Simulation summary

DFT (r2SCAN) gives a Tl$_{3}$W/SiO$_{2}$ stack (remark: a learned potential made the glass) a gate electrode EWF of 3.800 eV, a vacuum work function of the separated metal slab of 3.626 eV and a W$_{sep}$ (unrelaxed) of 0.149 J/m².

DFT (r2SCAN) gives crystalline NbZr on amorphous Al2O3 (remark: a learned potential made the glass; this method failed its lab check) a gate electrode EWF of 3.824 eV.

DFT (r2SCAN) gives Zr3Ta on amorphous SiO2 (remark: a learned potential made the glass) a gate electrode EWF of 3.594 eV, a vacuum work function of the separated metal slab of 3.353 eV and a W$_{sep}$ (unrelaxed) of 2.710 J/m².

DFT (r2SCAN) predicts that an IrTc/HfO$_{2}$ stack (remark: a learned potential made the glass; this method failed a lab check: effective work function on HfO₂) has a gate electrode EWF of 4.451 eV.

DFT (r2SCAN) predicts that an Al$_{3}$Zr/HfSiO$_{4}$ stack (remark: a learned potential made the glass; this method failed a lab check: effective work function on HfO₂) has a gate electrode EWF of 3.847 eV.

DFT (r2SCAN) predicts that largely disordered PbTi on amorphous ZrO2 (remark: a learned potential made the glass; this method failed its lab check) has a gate electrode EWF of 3.712 eV.

DFT (r2SCAN) gives a largely disordered ScY/HfO$_{2}$ stack (remark: a learned potential made the glass; this method failed its lab check) a gate electrode EWF of 3.384 eV.

DFT (r2SCAN) gives crystalline NbTaN2 on amorphous HfO2 with 7 O/nm² between them (remark: a learned potential made the glass; this method failed its lab check) a gate electrode EWF of 5.128 eV.